Simulation summary

Crystal, Symmetry, System, Functional, Result
Ti₅WRu₄, P4/mmm, "Ti_W⁰, 40-atom supercell, referenced to the pure elements", PBEsol, ΔEf -0.18 eV
HgGa₄Sb₄Se, R3m, "Al_Ga (site 4 of 4), site fraction 1/16", LDA, calculated E_LUMO − E_HOMO 0.000 eV
ordered Sc₀.₃₇₅In₀.₃₇₅Ga₀.₂₅N, Pm, "Al_In (site 3 of 3), site fraction 1/6", HSE06, calculated max. energy gap near EF 2.600 eV; calculated E_LUMO − E_HOMO 2.600 eV
LaIn₂Sn, P4/mmm, "Sr_La, site fraction 1/8", r2SCAN, cell parameter a 4.720 Å; c-axis length 4.922 Å; average distance from the dopant site to its 12 nearest neighbors 3.390 Å; atomic volume change ΔΩ/Ω0 0.366 %